First-principles data

## V2CrCu (space group P4/mmm)
PBEsol results
B_0: 215 GPa